hybrid DFT (HSE06) predicts that Cs3KAg2SbAs [Pm] has a Debye characteristic temperature from elastic data of 115.0 K. PET-OMat-S (machine-learned potential) gives orthorhombic ordered Zr₀.₇₅Ti₀.₂₅Ni₂ [Immm, #71] a Debye characteristic temperature from elastic data of 311.7 K. MACE-MPA-0 (machine-learned potential) predicts that monoclinic Ag₈Ga₂Sb [C2/m, #12] has a Debye characteristic temperature from elastic data of 165.6 K. DFT (PBEsol) predicts that tetragonal ScRhAu₂ [I4̄m2, #119] has a Debye characteristic temperature from elastic data of 285.4 K. DFT (PBEsol) predicts that tetragonal Zr₂NbAu [P4/mmm, #123] has a Debye characteristic temperature from elastic data of 254.6 K. DFT (PBEsol) gives trigonal MgBeZnTe₃ [P3m1, #156] a Debye characteristic temperature from elastic data of 224.1 K. hybrid DFT (HSE06) predicts that orthorhombic YNiIn₂ [Cmcm, #63] has a Debye characteristic temperature from elastic data of 293.2 K. DFT (PBEsol) predicts that monoclinic Sc₂Zr₂N₃ [C2/m, #12] has a Debye characteristic temperature from elastic data of 632.5 K. DFT (PBEsol) predicts that tetragonal ordered Mg₀.₅Zn₀.₅GeP₂ [I4̄, #82] has a Debye characteristic temperature from elastic data of 396.5 K. DFT (PBEsol) predicts that monoclinic Y₄SnSbSe₂ [P2/m, #10] has a Debye characteristic temperature from elastic data of 287.6 K. DFT (r2SCAN) predicts that orthorhombic ordered Ga₀.₄Al₀.₆N [Imm2, #44] has a Debye characteristic temperature from elastic data of 787.7 K. MACE-MPA-0 (machine-learned potential) gives trigonal HfLi₃AuHg [P3m1, #156] a Debye characteristic temperature from elastic data of 158.3 K. DFT (PBEsol) gives rhombohedral La₂SbSe [R3̄m, #166] a Debye characteristic temperature from elastic data of 245.7 K. r2SCAN+D3(BJ) predicts that cubic ordered K₀.₂₅Na₀.₇₅H [Pm3̄m, #221] has a Debye characteristic temperature from elastic data of 459.1 K. PET-OMAD-S (machine-learned potential) predicts that triclinic ordered Zn₂MgIn₀.₂₅Ga₀.₇₅ [P1̄, #2] has a Debye characteristic temperature from elastic data of 190.6 K. DFT (PBEsol) predicts that monoclinic Bi₃TeSe₃ [P2₁/m, #11] has a Debye characteristic temperature from elastic data of 136.8 K. SevenNet-0+D3(BJ) (machine-learned potential) gives monoclinic K₂Cd₂F₂Br₃Cl [Pm, #6] a Debye characteristic temperature from elastic data of 118.6 K. DFT (PBEsol) predicts that Zr2NbAg [P4/mmm] has a Debye characteristic temperature from elastic data of 253.7 K. DFT (PBEsol) gives monoclinic Pd₄AgSn [C2/m, #12] a Debye characteristic temperature from elastic data of 268.2 K. DFT (r2SCAN) predicts that orthorhombic Rb₂GeClBr₃ [Immm, #71] has a Debye characteristic temperature from elastic data of 159.2 K. DFT (r2SCAN) gives MoZr2N3 [P21/m] a Debye characteristic temperature from elastic data of 531.4 K. SevenNet-l3i5 (machine-learned potential) gives MnCo5 [Amm2] a Debye characteristic temperature from elastic data of 492.4 K. DFT (PBEsol) predicts that Rh2AsSb [P21/c] has a Debye characteristic temperature from elastic data of 321.7 K. hybrid DFT (HSE06) gives tetragonal Ti₂NiPtGe₂ [P4̄m2, #115] a Debye characteristic temperature from elastic data of 406.5 K.